SrV6O11 (P21/m) / r²SCAN+U / electron effective mass m$_e$* at 20° from a: 3.7 m_0 / electron effective mass m$_e$* along the b direction: 6.0 m_0 / electron m* at 20° relative to the a–b plane normal: 6.2 m_0